Computed values

With r²SCAN ΔSCF on r²SCAN+rVV10 geometries, we obtain for a surface Ta atom (bonded to H and 10 Ta, and to P of the adsorbate; 0.1 Å above the adsorbate-free surface's top heavy atom; Ta-Ta 2.86 to 3.31 Å, Ta-adsorbate P 2.61 Å) beside reacted PH3 (split into P (on Ta) and 3 × H (on Ta)) on bare (110)-oriented tantalum surface (coverage = 0.81/nm2) (remark: its lab check passed, but had no case like this; other products may be lower) an EB(Ta 4f7/2) (EF = 0, calibrated to one experimental line) of 22.21 eV, a Ta 4f7/2 core-level shift with respect to the substrate line of 0.64 eV, a ΔBE_initial(Ta 4f7/2) vs. substrate peak of 0.73 eV and a Ta 4f7/2 core-level shift from the substrate line (final-state part only) of -0.09 eV.